With HSEsol, we obtain for Cu3Au-type TiIr3 a softest optical mode frequency at q = 0 (negative if unstable) of 140.1 cm⁻¹. With HSE06+D3, we obtain for Hf2TiS6 in P-3m1 (-2% biaxial strain in the (0001) plane) a softest optical mode frequency at q = 0 (negative if unstable) of 16.47 cm⁻¹. With GGA-PBEsol, we obtain for Ba2InPO6 in Fm-3m (biaxially strained by +2.25% in the (001) plane, cell otherwise fixed) a softest optical mode frequency at q = 0 (negative if unstable) of 89.85 cm⁻¹. Calculations on LiSb3O4Cl2 in Amm2 with r²SCAN yield a softest optical mode frequency at q = 0 (negative if unstable) of 80.00 cm⁻¹. With r²SCAN, we obtain for In3BN2P2 in P-4m2 a softest optical mode frequency at q = 0 (negative if unstable) of 73.44 cm⁻¹. Calculations on MgH4O2Br2 in C2/m with GGA-PBEsol yield a softest optical mode frequency at q = 0 (negative if unstable) of 44.89 cm⁻¹, an average high-frequency dielectric constant of 2.710 and a directionally averaged long-wavelength refractive index of 1.646. Calculations on TiS3 in Cmcm (-0.75% biaxial strain in the (010) plane) with rVV10 yield a softest optical mode frequency at q = 0 (negative if unstable) of 53.69 cm⁻¹. Calculations on SrCaO2 in P4/mmm (under 8 GPa) with rigid-ion Morse (force field) yield a softest optical mode frequency at q = 0 (negative if unstable) of 120.7 cm⁻¹. Calculations on BiAuTe2 in R-3m with PET-OMat-S (machine-learned potential) yield a softest optical mode frequency at q = 0 (negative if unstable) of 35.67 cm⁻¹. With PET-OMat-S (machine-learned potential), we obtain for Co2PtNi in I4/mmm (-3% biaxial strain in the (100) plane) a softest optical mode frequency at q = 0 (negative if unstable) of 170.5 cm⁻¹. With HSE, we obtain for Ti2CuAl9 in P-3m1 a softest optical mode frequency at q = 0 (negative if unstable) of 36.48 cm⁻¹. With GGA-PBEsol, we obtain for W2IrPt in I4/mmm a softest optical mode frequency at q = 0 (negative if unstable) of 104.7 cm⁻¹, a ρph(300 K) in the ab plane of 11.83 micro-ohm cm, a phonon contribution to the c-axis resistivity at room temperature of 23.34 micro-ohm cm, a dimensionless electron–phonon coupling λel-ph of 0.642 and an electron mean free path at room temperature of 8.400 nm.